{"compound": "Ba2CmSbO6", "space_group": "R-3, no. 148", "method": "HSE", "theoretical minimum direct energy gap [eV]": 4.75, "theoretical energy gap including spin-orbit interaction [eV]": 3.98}
{"compound": "ZnKSF", "space_group": "P63mc, no. 186", "method": "HSE", "theoretical minimum direct energy gap [eV]": 3.88, "theoretical energy gap including spin-orbit interaction [eV]": 3.86}
{"compound": "NiLi5F8", "space_group": "Cmmm, no. 65", "method": "HSE", "theoretical minimum direct energy gap [eV]": 3.31}
{"compound": "Nb2SmK3O8", "space_group": "P-3m1, no. 164", "method": "HSE", "remark": "4f levels left out", "theoretical minimum direct energy gap [eV]": 5.94}
{"compound": "Te6O11Cl2", "space_group": "Cmcm", "method": "HSE", "theoretical minimum direct energy gap [eV]": 4.20, "theoretical energy gap including spin-orbit interaction [eV]": 4.03, "theoretical E_g^dir (with SOC) [eV]": 4.11}
{"compound": "Ca2SrSbO6", "space_group": "P1, no. 1", "method": "r²SCAN", "theoretical minimum direct energy gap [eV]": 0.67, "theoretical energy gap including spin-orbit interaction [eV]": 0.66}
{"compound": "RbTaAs2O8", "space_group": "C2/m, no. 12", "method": "r²SCAN", "theoretical minimum direct energy gap [eV]": 3.64, "theoretical energy gap including spin-orbit interaction [eV]": 3.58}
{"compound": "PrTbO2Br2", "space_group": "P4mm", "method": "HSE", "remark": "4f levels left out", "theoretical minimum direct energy gap [eV]": 5.45}